DFT results

At the G0W0@HSE06 with spin-orbit coupling level, HgCdTeSe (R3m) (start: HSE06) shows a signed inversion gap at the G0W0 level (negative when bands are inverted) of 0.30 eV.